{"compound": "HgCs2F5", "space_group": "P4/mmm", "system": "In_Hg center, 1 of 4 replaced", "method": "optB88-vdW", "density of states within about 0.4 eV of the Fermi level [states/eV per atom]": 0.315}
{"compound": "Ga8RuU2", "space_group": "P4/mmm", "method": "LDA (VWN)", "remark": "not the ground state", "density of states within about 0.4 eV of the Fermi level [states/eV per atom]": 1.242, "spin polarisation near the Fermi level [%]": 29.14, "largest spin moment on one atom [μB]": 1.191}
{"compound": "Zn3MgCa2", "space_group": "P63/mmc", "system": "Cu_Mg center, 1 of 6 replaced", "method": "GGA-PBEsol", "density of states within about 0.4 eV of the Fermi level [states/eV per atom]": 0.540}
{"compound": "Nb4Rh", "space_group": "R-3m", "method": "vdW-DF-cx", "density of states within about 0.4 eV of the Fermi level [states/eV per atom]": 0.939}
{"compound": "Sc3Rh4Ga", "space_group": "R-3m", "system": "neutral Ga vacancy, 32-atom cell", "method": "GGA-PBEsol", "density of states within about 0.4 eV of the Fermi level [states/eV per atom]": 0.320}
{"compound": "Sc10BC", "space_group": "C2/m", "method": "r²SCAN", "density of states within about 0.4 eV of the Fermi level [states/eV per atom]": 1.281}
{"compound": "Sc4Sb3Se", "space_group": "Cmmm", "method": "DFT-LDA", "density of states within about 0.4 eV of the Fermi level [states/eV per atom]": 0.374}
{"compound": "Ru2Si", "space_group": "Pnma", "system": "Pd substituting for Ru (site 2 of 2), 1 in 16", "method": "HSE", "density of states within about 0.4 eV of the Fermi level [states/eV per atom]": 0.468}
{"compound": "MoTa4Se10", "space_group": "Cm", "method": "HSE06+D3(BJ)", "density of states within about 0.4 eV of the Fermi level [states/eV per atom]": 0.437}
{"compound": "AlB2-type yttrium diboride", "method": "PBEsol+SOC", "density of states within about 0.4 eV of the Fermi level [states/eV per atom]": 0.359}
{"compound": "Au2Ca4Ge", "space_group": "R-3m", "system": "Na_Ca center (5-fold site), 25% Na-doped", "method": "HSE", "remark": "doubtful: the average over energy may be far from the value at the Fermi level itself, and can even change the other way", "density of states within about 0.4 eV of the Fermi level [states/eV per atom]": 0.319}
{"compound": "Al2GaY", "space_group": "P4/mmm", "method": "r²SCAN", "density of states within about 0.4 eV of the Fermi level [states/eV per atom]": 0.317}
{"compound": "Zn2SrBa", "space_group": "R3m", "system": "Va_Zn^{0} center (site 2 of 2), 28 atoms per supercell", "method": "r²SCAN+SOC", "density of states within about 0.4 eV of the Fermi level [states/eV per atom]": 0.930}
{"compound": "Co4Zr3Hf3Sc4", "space_group": "P-1", "method": "GGA-PBEsol", "density of states within about 0.4 eV of the Fermi level [states/eV per atom]": 1.121, "energy of mixing from Sc2Zr3Co2 and Sc2Hf3Co2 in the C2/m structure [meV/atom]": 0.771}
{"compound": "Pt3SrSi2", "space_group": "P6/mmm", "system": "Sb_Si center, 8.33% Sb-doped", "method": "r²SCAN", "density of states within about 0.4 eV of the Fermi level [states/eV per atom]": 0.463}
{"compound": "FeSc3Si3", "space_group": "C2/m", "method": "r²SCAN+SOC", "density of states within about 0.4 eV of the Fermi level [states/eV per atom]": 0.590}